At the DFT-r2SCAN level, C on O's site next to a vacancy of O in monoclinic HfO2 (P21/c) (on the O site with 4 Hf neighbours at a mean 2.20 Å and the O site with 3 Hf neighbours at a mean 2.08 Å, net spin 0 μB at charge +2 and 1 μB at charge +1, in a metastable form at charge +2) (remark: one charge is never the lowest (negative U); a lower electronic state was found; such values missed their lab check) shows a relaxation energy (charge +2, from the geometry of charge +1) of 1.20 eV, a Huang Rhys factor (charge +2, from the geometry of charge +1) of 37, an effective phonon energy (charge +2, along the +2/+1 configuration coordinate) of 28 meV, a relaxation energy (charge +1, from the geometry of charge +2) of 3.16 eV, a Huang Rhys factor (charge +1, from the geometry of charge +2) of 97 and an effective phonon energy (charge +1, along the +2/+1 configuration coordinate) of 31 meV.

According to r2SCAN+rVV10 with HSE06 band edges, substitutional Pb on the Ge site in ordered GeSe0.75S0.25 (P-1, #2) (ordered alloy, 2i site coordinated by 1 S and 2 Se, mean distance 2.53 Å) has an only stable charge of 0.00 e.

At the optB88-vdW//rev-vdW-DF2 level, breakdown of Mo(PF3)6* into Mo(PF3)5* and PF3* on an Mo(110) surface carrying a preadsorbed N layer of 4.6 atoms per nm² (simulation cell of 1.75 nm² in the surface plane) (remark: the same calculation in rev-vdW-DF2 missed its lab check on clean surfaces' barriers; the layer rearranges into a higher form than its reference, and a lower one may exist; the search may have missed a lower arrangement of the layer; only an estimate, as no saddle converged; the clean surface's cell may differ in width; the clean surface's value is doubtful) shows an energy of the transition state less that on the clean surface, both relative to the gas of 0.90 eV.

According to r2SCAN+rVV10 with HSE06 band edges, an interstitial P atom in stibnite Sb2S3 (remark: a lower state may be missing) has a highest stable charge of 5 e.

At the harmonic transition-state theory on rev-vdW-DF2 level, CH2CHCHCH* dissociation to CH2CHCCH* + H* at the (100) surface of rhodium (remark: this method missed its lab check on barriers) shows a log10 of the forward rate constant in s⁻¹ (200 °C) of 11.5, a log10 of the forward rate constant in s⁻¹ (300 °C) of 11.7, a log10 of the forward rate constant in s⁻¹ (400 °C) of 12.0 and a log10 of the backward rate constant in s⁻¹ (300 °C, per site at unit coverages) of 7.1.

According to optB88-vdW//rev-vdW-DF2, the reaction AlH3(N(CH3)3)* → AlH2(N(CH3)3)* + H* on Al/Ni-terminated NiAl(110) precovered with 3.0 Me-amd per nm² (1.64 nm² cell, Me-amd: N,N'-dimethylacetamidinate) (remark: the same calculation in rev-vdW-DF2 missed its lab check on clean surfaces' barriers; getting through the layer probably has a higher barrier; it binds differently on the clean surface; the clean surface's cell may differ in width) has an energy of the transition state less that on the clean surface, both relative to the gas of 1.54 eV.

At the r2SCAN ΔSCF on r2SCAN+rVV10 geometries level, a Cl atom (bonded to Ta, and to Mg of the surface; one of 4 alike) of intact adsorbed TaCl5 on bare MgO(100) (coverage 0.71 per nm²) (remark: not checked against measurements; a bond of the surface opens) shows a core-level Cl 2p3/2 binding-energy shift (relative to Cl bonded to Ta in gaseous TaCl5, a mean over 5 such atoms) of -2.35 eV, an initial-state part of the Cl 2p3/2 shift (relative to Cl bonded to Ta in gaseous TaCl5, a mean over 5 such atoms) of -1.52 eV and a final-state (screening) part of the Cl 2p3/2 shift (relative to Cl bonded to Ta in gaseous TaCl5, a mean over 5 such atoms) of -0.83 eV.

At the DFT-HSE06 level, substitutional Mn on the Al site in Al2MgO4 spinel (remark: this method missed its lab check on levels) shows a zero phonon line (hole capture at charge -1) of 4.15 eV, a relaxation energy (hole capture at charge -1) of 1.65 eV, a mean phonon energy (hole capture at charge -1) of 65 meV, a lower bound on the Huang Rhys factor (hole capture at charge -1) of 25.2, a classical barrier to nonradiative capture (hole capture at charge -1) of 0.95 eV and an emission peak if radiative (hole capture at charge -1) of 2.50 eV.

At the LAK on r2SCAN geometries level, an O atom (bonded to 2 In and 1 Zn; 3.15 Å from the defect) at an O vacancy holding one H (charge +1; as H on metal; the missing O was bonded to 4 Zn; nearest metals Zn at 1.9 Å, Zn at 1.9 Å, Zn at 2.4 Å, Zn at 3.1 Å and Zn at 3.2 Å) in amorphous In-Zn mixed oxide with a molar In-to-Zn ratio of 1:2 (remark: such values missed their lab check; a learned potential made the glass) shows a quadrupole coupling C_Q of ¹⁷O of 3.86 MHz.

According to DFT-HSE06, substitutional Sr on the Zr site next to substitutional Nb on the Zr site in monoclinic ZrO2 (P21/c, #14) (ground-state structure at each charge state q) (remark: its two charges lie on unlike sites or axes; not checked against measurements) has a transition level above valence band (-1/-2) of 4.25 eV, a pressure coefficient of the transition level's height above the valence band (-1/-2) of 7 meV/GPa and a pressure coefficient of the transition level's depth below the conduction band (-1/-2) of -10 meV/GPa.

At the harmonic transition-state theory on optB88-vdW//rev-vdW-DF2 level, cyclo[CH(SiH3)CHCHCHCH]* → cyclo[CH(SiH2)CHCHCHCH]* + H* on the Si-terminated ZrSi2(021) surface (axes c < a < b) (remark: the same calculation in rev-vdW-DF2 missed its lab check on barriers; the barrier may be too low, as DFT didn't follow the whole path) shows a log10 of the forward rate constant in s⁻¹ (200 °C) of 6.3, a log10 of the forward rate constant in s⁻¹ (300 °C) of 7.3, a log10 of the forward rate constant in s⁻¹ (400 °C) of 8.0, a log10 of the backward rate constant in s⁻¹ (300 °C, per site at unit coverages) of 2.0 and a log10 of the reaction probability per collision from the gas (300 °C) of -0.1.

According to HSE06-D3(BJ)//r2SCAN+rVV10, the etch step (*Ge)(*GeBr)(*Si)SiBr → (*Ge)(*Si)SiBr2 + *Ge (Br moving from its neighbour; once the site has reacted with 1 Br2) on bare Si0.5Ge0.5(100) with buckled dimers (p(2×2)) (periodic slab with a lateral area of 1.22 nm²) (remark: its k-points omit Γ, so the gap may be too wide; one random arrangement of the alloy) has a calculated gap of the thin slab with its surface states (before the step) of 1.04 eV, a highest occupied level of the slab (before the step, relative to vacuum) of -5.82 eV and a lowest unoccupied level of the slab (before the step, relative to vacuum) of -4.77 eV.

At the HSE06 + transition-state theory with r2SCAN prefactors level, interstitial H in amorphous Ga-Zn oxide (Ga:Zn = 1:1) (162-atom sample no. 4) (remark: a learned potential made the glass; the activation energy is too high, to judge by measurements) shows a log10 of the diffusivity's Arrhenius prefactor in cm²/s (charge +1, 100 to 400 °C) of -1.4.

At the ωB97X-D3(BJ) level, the gas-phase reaction TiCl4 + CH3SH → Ti(CH3S)Cl3 + HCl shows a Ti-S distance (new bond in the first product) of 2.21 Å, a Ti-S Mayer bond order (new bond in the first product) of 1.32, a Hirshfeld charge on the Ti in the first product of 0.37 e, a H-Cl distance (new bond in the second product) of 1.28 Å and a H-Cl Mayer bond order (new bond in the second product) of 0.99.

At the harmonic transition-state theory on rev-vdW-DF2 level, RuCl2(CO)3_ads + BH2_ads → RuCl(CO)3_ads + BH2Cl_ads over Ru(0001) (remark: this method missed its lab check on barriers; a ligand is bound by another atom than usual; only an estimate, as no saddle converged) shows a log10 of the backward rate constant in s⁻¹ (300 °C, per site at unit coverages) of 5.8.

According to r2SCAN+rVV10, the ligand transfer F* + Hacac → acac* + HF, which hands acac to a top Al atom (originally bonded to 3 N and 3 F) on AlN(0001) with 0.75 ML F (relative to top-layer Al) (lateral cell area of 1.33 nm²) (remark: not checked against measurements; other bonds change too; the polar slab has an unscreened field; the product has a lower form) has a reaction energy (from the separated reactants to the separated products) of -1.88 eV and a desorption energy of the gaseous product of 1.85 eV.

According to r2SCAN on r2SCAN+rVV10 geometries, a Cl atom (in BCl2; bonded to B, and to Co of the surface; one of 2 alike) of the adsorbed product of the step BCl3 → BCl2* + Cl* on uncovered (0001) face of cobalt (surface coverage 1.19 nm⁻²) (remark: the product may have lower forms) has a Bader charge of Cl (ground state) of -0.66 e, a Bader charge of Cl (with the core hole, counting its charge) of -0.07 e and an adsorbate's gain of Bader electrons with the core hole (which overstates the charge transfer) of 0.66.

At the r2SCAN + transition-state theory with a kT/h prefactor level, a Si dangling bond (Si₂Ge back-bonds) near the interface of HfO2/SiO2 with Si0.5Ge0.5(001) strained to the Si lattice (0.5 Å into the Si0.5Ge0.5 from interface 1, the upper (001) face of Si0.5Ge0.5 against SiO2, total charge 0, reaction: Si-H → bare Si + H in a nearby bond) (remark: one path at one site in one model; the products have a lower arrangement; the same calculation in HSE06 missed its lab check) shows a log10 of the zero-point-corrected reverse rate per second (at 125 °C) of 5.8 and a log10 of the zero-point-corrected reverse rate per second (at 400 °C) of 9.0.

At the r2SCAN molecular dynamics level, one impact of a neutral 50 eV Kr atom on Si(100)-(2×1), with one Cl on each dimer atom (incident along the normal, on a line that passes 1.91 Å from Si 1.2 Å below the top and 0.14 Å from Si 2.5 Å below the top, slab at 0 K, depths below the host's highest atom, negative above it) (remark: one trajectory, not a mean) shows a kinetic energy of the slab (at 1.2 fs) of 0.00 eV, a kinetic energy of the slab (at 7.3 fs) of 0.00 eV, a kinetic energy of the slab (at 13.3 fs) of 0.00 eV, a kinetic energy of the slab (at 19.4 fs) of 0.04 eV, a kinetic energy of the slab (at 25.6 fs) of 0.18 eV and a kinetic energy of the slab (at 31.8 fs) of 0.47 eV.

According to LAK on r2SCAN geometries, an O atom (bonded to 3 In and 1 Zn; 3.13 Å from the defect) at an O vacancy with one H 3.3 Å away (charge -1; as H on metal; the missing O was bonded to 3 In and 1 Zn; the metals nearest to the vacant site are In at 1.8 Å, In at 1.9 Å, In at 2.0 Å, In at 3.4 Å and In at 3.5 Å) in amorphous In-Zn mixed oxide with a molar In-to-Zn ratio of 2:1 (remark: such values missed their lab check; a learned potential made the glass; metals trap two of the electrons, and in HSE06 such forms are almost never as stable as charge +1; the sign means little, as η is near 1) has a quadrupole coupling C_Q of ¹⁷O of 2.64 MHz.

At the DFT-r2SCAN level, Pd on Cd's site in zinc-blende CdTe (F-43m) (net spin 3 μB at charge +1 and 2 μB at charge 0) (remark: such values missed their lab check) shows a relaxation energy (charge +1, from the geometry of charge 0) of 0.15 eV, a Huang Rhys factor (charge +1, from the geometry of charge 0) of 19, an effective phonon energy (charge +1, along the +1/0 configuration coordinate) of 6 meV, a relaxation energy (charge 0, from the geometry of charge +1) of 0.17 eV, a Huang Rhys factor (charge 0, from the geometry of charge +1) of 21 and an effective phonon energy (charge 0, along the +1/0 configuration coordinate) of 7 meV.

According to rev-vdW-DF2//r2SCAN+rVV10, acetic acid adsorbed on hydroxylated tetragonal SrTiO3(001), SrO-ended, with 3.3 OH that bridge two Sr and 3.3 lattice OH per nm² (coverage 0.83 per nm², intact) (remark: not checked against measurements; the real surface's reconstruction is left out; the surface is metastable, as it has a lower form; at best metastable, as a reacted form is lower in r2SCAN+rVV10; a bond of the surface opens) has an adsorption energy (negative if bound) of -1.10 eV.

At the DFT-PBEsol level, BaTiO3 in the perovskite structure with 4 Bi and 4 Sc substituting for Ba and Ti, respectively, per 8 f.u. (monoclinic Cc, single special quasirandom structure at zero stress, pseudocubic axes a ≤ b ≤ c) (remark: not checked against measurements; includes local shifts around the defects) shows a mean polar displacement of Ti along a of 0.055 Å, a mean polar displacement of Ti along b of 0.055 Å and a mean polar displacement of Ti along c of 0.306 Å.

According to LDA + Kubo-Greenwood on PBEsol geometries, a random distribution of Zn on the Si sublattice of NiSi (Pnma, #62) (concentration 24% on the silicon sublattice, 12.0 per 100 sites overall, frozen ions, orientationally averaged) (remark: a cell changed shape, which a film might not allow) has a residual resistivity of 41.2 μΩ cm and a residual resistivity per defect concentration of 3.4 μΩ cm per % of sites.

According to DFT-r2SCAN, an O vacancy (charge +2) in amorphous In-Zn oxide (In:Zn = 1:5) (remark: not checked against measurements; a learned potential made the glass; with the core hole its sign may differ; some sites aren't minima in HSE06; some sites include a lasting rearrangement of the glass) has a scatter (1σ) of the initial-state O 1s binding-energy shift (among 25 sites, each averaged over the O within 4 Å of the defect, relative to the same atoms without it) of 0.13 eV.

According to HSE06 (relaxed in HSE06) + transition-state theory with r2SCAN prefactors, interstitial O in amorphous In-Ga-O with an In/Ga atomic ratio of 3/1 (site mean) (remark: a learned potential made the glass; not checked against measurements; it may sooner change its charge at most sites; a lower hop is often missed) has a log10 of the lowest-barrier hop's rate per second (charge 0, the O-O bond passes to another pair of O, at 100 °C) of -6.0, a log10 of the lowest-barrier hop's rate per second (charge 0, the O-O bond passes to another pair of O, at 250 °C) of -0.4 and a log10 of the lowest-barrier hop's rate per second (charge 0, the O-O bond passes to another pair of O, at 400 °C) of 2.6.

According to r2SCAN+rVV10, one He atom in La2Si2O7 (amorphous) (static, min.-energy site, 1 cell, d(center–nearest atom) = 2.62 Å in pristine glass, min. contact d(He···O) = 2.63 Å) (remark: a learned potential made the glass) has a harmonic wavenumber of the guest with the glass held still (highest mode) of 260 cm-1, a harmonic wavenumber of the guest with the glass held still (2nd highest mode) of 180 cm-1 and a harmonic wavenumber of the guest with the glass held still (3rd highest mode) of 150 cm-1.

At the DFT-r2SCAN level, an interstitial Mo atom in AlTa2C (P63/mmc, #194) shows a magnetic moment of Mo of 0 μB, a relaxation volume of 14.9 Å³, a shortest Mo-Al distance of 2.36 Å and a shortest Mo-Ta distance of 2.66 Å.

According to rev-vdW-DF2 on r2SCAN+rVV10 geometries, one Ar atom in MgSiO3 (amorphous) (lowest-energy interstitial site of one cell, centre 2.3 Å from the nearest pristine host atom, shortest contact with the host Ar···O 2.86 Å) (remark: not checked against measurements; a learned potential made the glass; bonds of the glass change) has a solution energy (from the free gas, negative if bound) of 0.31 eV.

At the G0W0@ωB97X-D3(BJ)//ωB97X-D3(BJ) level, gaseous Co(CO)2(NO)(thf) (name: dicarbonyl(nitrosyl)(tetrahydrofuran)cobalt) (remark: not checked against measurements; spin-contaminated) shows a binding energy of occupied level 13 (counted from the highest, with levels of like energy grouped) of 13.5 eV, a binding energy of occupied level 14 (counted from the highest, with levels of like energy grouped) of 13.9 eV, a binding energy of occupied level 15 (counted from the highest, with levels of like energy grouped) of 14.5 eV, a binding energy of occupied level 16 (counted from the highest, with levels of like energy grouped) of 14.8 eV, a binding energy of occupied level 17 (counted from the highest, with levels of like energy grouped) of 14.8 eV and a binding energy of occupied level 18 (counted from the highest, with levels of like energy grouped) of 15.2 eV.

At the DFT-HSE06 level, substitutional Li on the Ga site next to substitutional Fe on the Ga site in wurtzite GaN (charge -2, spin 5/2, about Cs symmetry, nucleus: Ga with 4 N at 1.88 to 1.99 Å, 3.14 Å from the atom with the most spin, mean of 2 alike) shows a quadrupole coupling eQVzz/h of ⁶⁹Ga of -19.0 MHz, a field-gradient asymmetry η of 0.43, a net spin on the atom (in its Voronoi cell) of 0.017 electrons, a net s spin on the atom (in its PAW sphere) of 0.004 electrons, a net p spin on the atom (in its PAW sphere) of 0.008 electrons and a net d spin on the atom (in its PAW sphere) of 0.007 electrons.

At the LDA on r2SCAN+rVV10 geometries level, (001)-oriented polar orthorhombic Hf0.5Zr0.5O2 (space group Pca2_1) between short-circuited titanium-terminated TiN(111) electrodes (8 cation planes thick, ordered alloy, rock-salt TiN strained to fit the film, abrupt single-domain model, polarization counted from cubic fluorite, with Y in place of all the outermost cations and 1/2 O removed for each outermost cation at its top interface, polarized away from the top interface) (remark: the same calculation in HSE06 missed its lab check; the film became distorted at an interface) shows an electron barrier (interface that the polarization points away from) of 1.57 eV, an electron barrier (interface that the polarization points toward) of 0.26 eV, a hole barrier (interface that the polarization points away from) of 2.38 eV and a hole barrier (interface that the polarization points toward) of 3.70 eV.